First-principles data

Sc$_{2}$GeSe (P6$_{3}$/mmc), lattice fixed to that of Sc$_{2}$GeTe by GGA-PBEsol → DOS near E$_{F}$ (about ±0.2 eV) 0.235 states/eV per atom
Co2Ni2GeTi (P4mm) by AM05 → DOS near E$_{F}$ (about ±0.2 eV) 1.090 states/eV per atom
Ta3AlC (Cmcm), on the lattice of Ta3GaC by HSE03 → DOS near E$_{F}$ (about ±0.2 eV) 0.318 states/eV per atom
Ni$_{5}$Au (P4/mmm) by HSE (remark: doubtful: the run may have ended in a false, metastable or unconverged electronic or spin state) → DOS near E$_{F}$ (about ±0.2 eV) 0.358 states/eV per atom, spin polarization near the Fermi level -40.35 %
CrB-type YGe (Cmcm) by WC → DOS near E$_{F}$ (about ±0.2 eV) 0.513 states/eV per atom, average electron speed at the Fermi level 4.492 10⁵ m/s
AgInSe$_{2}$ (R-3m), ε$_{biax}$ = -0.75% in the (11-20) plane by r²SCAN+D4 → DOS near E$_{F}$ (about ±0.2 eV) 0.215 states/eV per atom, average electron speed at the Fermi level 3.592 10⁵ m/s, strain energy per atom 0.878 meV/atom, average in-plane normal stress (+ tensile, − compressive) -0.853 GPa
W$_{2}$Ta$_{3}$ (C2/m) by r²SCAN+SOC → DOS near E$_{F}$ (about ±0.2 eV) 0.841 states/eV per atom
SrAg (R-3m) by GGA-PBEsol → DOS near E$_{F}$ (about ±0.2 eV) 0.597 states/eV per atom, average electron speed at the Fermi level 5.222 10⁵ m/s
IrRuSi$_{2}$ (Pmn2$_{1}$) by vdW-DF → DOS near E$_{F}$ (about ±0.2 eV) 0.304 states/eV per atom
L12 Pt3Pb (Pm-3m) by r²SCAN → DOS near E$_{F}$ (about ±0.2 eV) 0.282 states/eV per atom, average electron speed at the Fermi level 3.034 10⁵ m/s
Ir3Ga2Al (P4/mmm), +1.5% biaxial strain in the (001) plane, other dimensions held by HSE (remark: doubtful: the average over energy may be far from the value at the Fermi level itself, and can even change the other way) → DOS near E$_{F}$ (about ±0.2 eV) 0.214 states/eV per atom
MgHfPtZn (F-43m), at p = 15 GPa by r²SCAN → DOS near E$_{F}$ (about ±0.2 eV) 0.380 states/eV per atom, average electron speed at the Fermi level 4.326 10⁵ m/s
Ba2HfTiRh2Sb4 (C222) by HISS+SOC → DOS near E$_{F}$ (about ±0.2 eV) 0.342 states/eV per atom
TaIrAuNi (I-4m2) by GGA-PBEsol → DOS near E$_{F}$ (about ±0.2 eV) 0.437 states/eV per atom, average electron speed at the Fermi level 4.617 10⁵ m/s, G$_{Hill}$ 112.5 GPa, isotropic Young's modulus in the Voigt–Reuss–Hill (VRH) scheme 296.2 GPa, C$_{11}$ 357.1 GPa, C$_{12}$ 236.2 GPa
Sc$_{3}$ZrSn$_{2}$ (P-4m2) by MS2 → DOS near E$_{F}$ (about ±0.2 eV) 0.771 states/eV per atom
Ni$_{7}$Ag (Fm-3m), lattice fixed to that of Pd$_{7}$Ag by PBEsol+SOC (remark: doubtful) → DOS near E$_{F}$ (about ±0.2 eV) 2.171 states/eV per atom